Simulation summary

Crystal & Space group & Method & Result \\
\hline
Ir2In3 & P-3m1 & r2SCAN & interband ε_2 at 3 eV 8.2; interband ε_2 at 5 eV 8.5 \\
monoclinic Ag4Zn5Ga2 & P2/m & r2SCAN & interband ε_2 at 0.5 eV 105; interband ε_2 at 0.75 eV 67; interband ε_2 at 1 eV 67; interband ε_2 at 1.25 eV 57; interband ε_2 at 1.5 eV 40; interband ε_2 at 2 eV 24 \\
monoclinic Ba3In2Sn2 & C2/m & r2SCAN & interband ε_2 at 0.5 eV 14; interband ε_2 at 0.75 eV 16; interband ε_2 at 1 eV 15; interband ε_2 at 1.25 eV 13; interband ε_2 at 1.5 eV 12; interband ε_2 at 2 eV 13 \\
trigonal CaHf2P3 & P-3m1 & r2SCAN & interband ε_2 at 0.5 eV 5.0; interband ε_2 at 0.75 eV 8.4; interband ε_2 at 1 eV 11; interband ε_2 at 1.25 eV 24; interband ε_2 at 1.5 eV 11; interband ε_2 at 2 eV 5.0 \\
orthorhombic LaW2B6 & Immm & r2SCAN & interband ε_2 at 0.5 eV 41; interband ε_2 at 0.75 eV 41; interband ε_2 at 1 eV 35; interband ε_2 at 1.25 eV 35; interband ε_2 at 1.5 eV 27; interband ε_2 at 2 eV 17 \\
orthorhombic CaCu3Ge & Cmcm & r2SCAN & interband ε_2 at 3 eV 6.2; interband ε_2 at 5 eV 6.4 \\
cubic NbV4W & F-43m & r2SCAN & interband ε_2 at 3 eV 20; interband ε_2 at 5 eV 19 \\
cubic AgAuTe & F-43m & r2SCAN & interband ε_2 at 3 eV 14; interband ε_2 at 5 eV 11 \\
tetragonal Ta5NbSn2 & P-4m2 & r2SCAN & interband ε_2 at 3 eV 17; interband ε_2 at 5 eV 12 \\
tetragonal Ba5MgAg4 & P4/mmm & r2SCAN & interband ε_2 at 3 eV 7.8; interband ε_2 at 5 eV 3.9 \\
rhombohedral LaPt2Cu & R-3m & r2SCAN & interband ε_2 at 0.5 eV 45; interband ε_2 at 0.75 eV 50; interband ε_2 at 1 eV 28; interband ε_2 at 1.25 eV 19; interband ε_2 at 1.5 eV 15; interband ε_2 at 2 eV 24 \\
monoclinic Mg8PdZn2 & C2/m & r2SCAN & interband ε_2 at 0.5 eV 118; interband ε_2 at 0.75 eV 51; interband ε_2 at 1 eV 34; interband ε_2 at 1.25 eV 38; interband ε_2 at 1.5 eV 43; interband ε_2 at 2 eV 20 \\